Simulation summary

LAK on r2SCAN geometries gives an O atom (bonded to 1 In, 2 Ga and 1 Zn; 3.28 Å from the defect) at interstitial H (charge -1; as H on metal; nearest metals Zn at 1.6 Å, Ga at 2.0 Å, Zn at 2.2 Å, Zn at 2.8 Å and Ga at 2.9 Å) in melt-quenched amorphous InGaZnO$_4$ (quench rate 3 K/ps) (remark: such values missed their lab check; a learned potential made the glass; usually not the lowest form at this charge) an electric quadrupole coupling constant C_Q of the O-17 nucleus of -3.42 MHz.